First-principles data

compound & space group & case & theory & remark & result \\
\hline
intermetallic Mn₂Bi₃ & R-3c, rhombohedral & - & HSE06 & - & density of states within about 0.2 eV of the Fermi level 0.464 states/eV per atom; spin polarisation near the Fermi level -16.42 %; largest spin moment on one atom 4.232 μB \\
intermetallic V₃Mo₂(11-20) & R-3m, rhombohedral & 8.5 Å slab & HISS & - & density of states within about 0.2 eV of the Fermi level 0.725 states/eV per atom \\
intermetallic CaYCu₂Ga₄(110) & Amm2, orthorhombic & 7.1 Å slab & HSE06 & doubtful & density of states within about 0.2 eV of the Fermi level 0.247 states/eV per atom \\
Ti5AlSn2 & I4/mcm & (100) surface, 10.5 Å film & HSE06 & - & density of states within about 0.2 eV of the Fermi level 0.910 states/eV per atom \\